Computed values

* Zr3Ni4Ge4 (Immm), electron carriers: HSE06 with spin–orbit coupling S at carrier concentration 1e+18 cm⁻³ and T = 300 K 10 uV/K, S at carrier concentration 1e+19 cm⁻³ and T = 300 K 10 uV/K, S at carrier concentration 1e+20 cm⁻³ and T = 300 K 9 uV/K, S at carrier concentration 1e+21 cm⁻³ and T = 300 K -1 uV/K
* NaGaTe2 (I4/mcm): r2SCAN+rVV10 minimum Ga–Te interatomic distance 2.64 angstrom, smallest sodium–sodium separation d_min 3.40 angstrom
* tetragonal WSi2 (I4/mmm): r2SCAN with spin–orbit coupling (remark: The undoped crystal's own electrons and holes change the coefficient by 10 μV/K or more up to 10²⁰ per cm³ at 300 K, up to 10²¹ at 600 K and up to 10²¹ at 900 K, and the second set's often at heavier doping and lower temperature too. Those values, of which some even have their sign reversed, hang on the overlap, and on giving electrons and holes the same relaxation time. HSE06 gives these bands no gap) undoped conductivity σ divided by scattering time τ at room temperature 140 ×10¹⁸ per Ω m s, undoped conductivity σ divided by scattering time τ at 600 K 140 ×10¹⁸ per Ω m s, undoped conductivity σ divided by scattering time τ at 900 K 140 ×10¹⁸ per Ω m s
* MgNiF6 (R-3): r2SCAN+U electronic dielectric constant 2.93, vibrational part of the static dielectric constant 2.41, n 1.71, birefringence Δn 0.043, R (below Eg) 0.069, electronic polarizability αe 8.20 Å³ per formula unit